{"formula": "amorphous In-Zn oxide (In:Zn = 5:1)", "case": "O atom (bonded to 4 In; 2.70 Å from the defect) at interstitial H (charge -1; as H on metal; nearest metals In at 1.8 Å, In at 1.9 Å, Zn at 2.2 Å, Zn at 3.5 Å and In at 3.5 Å)", "xc": "LAK on r2SCAN geometries", "remark": "such values missed their lab check; a learned potential made the glass; usually not the lowest form at this charge", "¹⁷O quadrupole coupling C_Q (eQV_zz/h) [MHz]": 2.97}
{"formula": "a-GaZnO (Ga:Zn = 1:2)", "case": "O atom (bonded to 1 Ga and 2 Zn; to 1 Ga and 3 Zn without the defect; 3.77 Å from the defect) at interstitial H (charge -1; as a hydroxyl; nearest metals Zn at 2.4 Å, Zn at 2.4 Å, Zn at 2.4 Å, Zn at 2.7 Å and Ga at 2.9 Å)", "xc": "r²SCAN", "remark": "such values missed their lab check; a learned potential made the glass; it may ionize in a larger cell; metals trap two of the electrons, and in HSE06 such forms are almost never as stable as charge +1; includes a lasting rearrangement of the glass", "¹⁷O quadrupole coupling C_Q (eQV_zz/h) [MHz]": 3.41, "asymmetry parameter of the nuclear quadrupole interaction": 0.48}
{"formula": "amorphous InGaZnO4 (a-InGaZnO4)", "case": "O atom (neighbours Ga at 1.85 Å (which has 4 O), Ga at 1.98 Å (5 O), In at 2.25 Å (5 O); 2.39 Å from the defect) at an O vacancy (charge +2; the missing O was bonded to 2 Ga and 1 Zn; nearest metals Zn at 2.1 Å, Ga at 2.4 Å, Zn at 2.9 Å, Ga at 2.9 Å and In at 3.1 Å)", "xc": "HSE06 on r2SCAN geometries", "remark": "such values missed their lab check; a learned potential made the glass", "¹⁷O quadrupole coupling C_Q (eQV_zz/h) [MHz]": -3.91, "asymmetry parameter of the nuclear quadrupole interaction": 0.76}
{"formula": "amorphous In2O3 (a-In2O3)", "case": "O atom (bonded to 3 In; to 4 In without the defect; 3.10 Å from the defect) at interstitial H (charge -1; as H on metal; nearest metals In at 2.0 Å, In at 2.1 Å, In at 2.4 Å, In at 2.8 Å and In at 3.3 Å)", "xc": "LAK on r2SCAN geometries", "remark": "such values missed their lab check; a learned potential made the glass; usually not the lowest form at this charge", "¹⁷O quadrupole coupling C_Q (eQV_zz/h) [MHz]": 4.61}
{"formula": "amorphous In-Ga-Zn-O (In:Ga:Zn = 1:2:1)", "case": "O atom (bonded to 2 Ga and 2 Zn; to 2 Ga and 1 Zn without the defect; 2.35 Å from the defect) at an O vacancy with one H 2.4 Å away (charge -1; as H on metal; the missing O was bonded to 3 Ga; the metals nearest to the vacant site are Ga at 1.4 Å, Zn at 2.0 Å, Ga at 2.3 Å, Zn at 3.0 Å and Ga at 3.2 Å)", "xc": "r²SCAN", "remark": "such values missed their lab check; a learned potential made the glass; metals trap two of the electrons, and in HSE06 such forms are almost never as stable as charge +1", "¹⁷O quadrupole coupling C_Q (eQV_zz/h) [MHz]": -3.85, "asymmetry parameter of the nuclear quadrupole interaction": 0.65}
{"formula": "amorphous In-Ga-Zn-O (In:Ga:Zn = 5:1:6)", "case": "O atom (bonded to 1 In, 1 Ga and 2 Zn at 1.89 to 2.27 Å), pristine, quenched model 6", "xc": "r²SCAN", "remark": "such values missed their lab check; a learned potential made the glass", "¹⁷O quadrupole coupling C_Q (eQV_zz/h) [MHz]": -2.70, "asymmetry parameter of the nuclear quadrupole interaction": 0.64}
{"formula": "a-GaZnO (Ga:Zn = 1:1)", "case": "O atom (bonded to 1 Ga and 2 Zn; 3.78 Å from the defect) at interstitial H (charge +1; as a hydroxyl; nearest metals Zn at 2.2 Å, Zn at 2.5 Å, Ga at 2.7 Å, Zn at 2.7 Å and Ga at 2.8 Å)", "xc": "r²SCAN", "remark": "such values missed their lab check; a learned potential made the glass; includes a lasting rearrangement of the glass; the sign means little, as η is near 1", "¹⁷O quadrupole coupling C_Q (eQV_zz/h) [MHz]": -4.82, "asymmetry parameter of the nuclear quadrupole interaction": 0.99}
{"formula": "amorphous In-Ga oxide (In:Ga = 1:2)", "case": "O atom (bonded to 1 In and 2 Ga at 1.89 to 2.11 Å) (the lower in coupling of 2 such), defect-free, quenched sample 5", "xc": "HSE06 on r2SCAN geometries", "remark": "such values missed their lab check; a learned potential made the glass", "¹⁷O quadrupole coupling C_Q (eQV_zz/h) [MHz]": 3.72}
{"formula": "amorphous In-Ga oxide (In:Ga = 1:5)", "case": "O atom (bonded to 3 Ga; 2.78 Å from the defect) at an O vacancy holding one H (charge -1; as H on metal; the missing O was bonded to 1 In and 2 Ga; nearest metals Ga at 1.7 Å, In at 1.9 Å, Ga at 2.1 Å, Ga at 3.1 Å and Ga at 3.6 Å)", "xc": "r²SCAN", "remark": "such values missed their lab check; a learned potential made the glass; metals trap two of the electrons, and in HSE06 such forms are almost never as stable as charge +1", "¹⁷O quadrupole coupling C_Q (eQV_zz/h) [MHz]": 4.48, "asymmetry parameter of the nuclear quadrupole interaction": 0.24}
{"formula": "a-InGaO (In:Ga = 2:1)", "case": "O atom (bonded to 3 In and 1 Ga at 1.95 to 2.43 Å), pristine, quenched model 5", "xc": "r²SCAN", "remark": "such values missed their lab check; a learned potential made the glass; the sign means little, as η is near 1", "¹⁷O quadrupole coupling C_Q (eQV_zz/h) [MHz]": -2.13, "asymmetry parameter of the nuclear quadrupole interaction": 0.91}
{"formula": "amorphous In-Ga-Zn-O (In:Ga:Zn = 10:1:1)", "case": "O atom (bonded to 3 In; 3.77 Å from the defect) at interstitial H (charge -1; as a hydroxyl; nearest metals In at 2.4 Å, In at 2.7 Å, In at 2.8 Å, Ga at 2.9 Å and In at 3.4 Å)", "xc": "LAK on r2SCAN geometries", "remark": "such values missed their lab check; a learned potential made the glass; the structure isn't a minimum in HSE06; it may ionize in a larger cell; metals trap two of the electrons, and in HSE06 such forms are almost never as stable as charge +1; includes a lasting rearrangement of the glass", "¹⁷O quadrupole coupling C_Q (eQV_zz/h) [MHz]": 3.71}
{"formula": "amorphous In-Ga-Zn-O (In:Ga:Zn = 2:1:3)", "case": "O atom (bonded to 2 In and 1 Zn; 3.28 Å from the defect) at interstitial H (charge +1; as a hydroxyl; nearest metals In at 2.6 Å, Ga at 2.6 Å, In at 2.7 Å, In at 3.1 Å and In at 3.2 Å)", "xc": "HSE06 on r2SCAN geometries", "remark": "such values missed their lab check; a learned potential made the glass; includes a lasting rearrangement of the glass", "¹⁷O quadrupole coupling C_Q (eQV_zz/h) [MHz]": 5.10}